Within vdW-DF-C09, NiO<sub>2</sub>F (No. 20) is found to have an atomic volume of 9.2 Å³ per atom.